Computed values

1. BiSe2 [P-1]: rVV10 a 4.232 angstrom, unit-cell parameter b 5.851 angstrom, cell parameter along the c axis 7.958 angstrom
2. NaNiO2 [Pmmn], (010) surface, 9.0 Å film: optB88-vdW (remark: doubtful: it includes the strain energy of another functional's geometry) surface formation energy 0.47 J/m2
3. scandium cobalt carbide (ScCoC₂) [P4/nmm], (100) facet, film thickness 11.6 Å: DFT (LDA) calculated bandgap 0.00 eV
4. Cu2CdSnS2Se2 [Fmm2], Bi substituting for Se, 1 in 8: DFT-r2SCAN a 8.043 angstrom, unit-cell parameter b 8.140 angstrom, cell parameter along the c axis 11.35 angstrom, ⟨dNN⟩ (dopant site, 4-fold coordination) 2.723 angstrom, volumetric strain based on volume per atom 1.807 %
5. BaCuNiO₅Y [P4mm], neutral O self-interstitial, 36-atom supercell, elemental reference states: DFT-PBEsol formation energy -0.43 eV
6. niobium rhodium indium antimonide (Nb₂Rh₂InSb) [I4̄2d]: MGGAC (remark: doubtful) conduction-band effective mass 0.25 mₑ
7. Co-Pd-Ni compound Co₄Pd₃Ni₃ [P3m1]: DFT-r2SCAN a 2.601 angstrom, cell parameter along the c axis 20.77 angstrom
8. Hf-Fe compound Hf₄Fe [I4/m], (100) facet, film thickness 3.8 Å: DFT-PBEsol work function 3.44 eV
9. AgAsCuO₄ [I4̄], Ag-site Pb, sublattice concentration 1/4: DFT-r2SCAN calculated maximum gap around the Fermi energy 0.846 eV
10. B₂La₂N₃Ni₂Y [I4/mmm], (100) facet, film thickness 5.5 Å: r2SCAN+rVV10 work function 2.81 eV
11. Hf5Si3 [P-31m], Sr substituting for Hf (15-fold site), 1 in 30: r2SCAN+SOC N(E) within ~0.4 eV of EF 0.476 states/eV per atom
12. sodium lead iridium hydride (NaPbIrH₆) [F4̄3m], (110) facet, film thickness 10.4 Å: HISS calculated minimum direct band gap 3.301 eV
13. C₃SiTaW [Cm]: DFT-PBEsol volume 12.2 Å³ per atom
14. Ta-Ga compound Ta₅Ga₃, film with its surfaces parallel to the (100) planes, roughly 10 Å in thickness, outermost Ga sites occupied by Ge: DFT-PBEsol nearest-neighbor distance averaged over all atoms 2.626 angstrom, distance between the outermost atomic planes 9.092 angstrom, distance from a substituent to the closest unsubstituted atom of the slab 2.612 angstrom
15. Pd-Au-In compound Pd₁₁Au₄In₉ [Cmmm], neutral In vacancy (10-fold site), 48 atoms/cell: HSEsol N(E) within ~0.4 eV of EF 0.294 states/eV per atom
16. rocksalt NSc, Sc-site Rh, sublattice concentration 1/27: DFT-PBEsol N(E) within ~0.4 eV of EF 0.039 states/eV per atom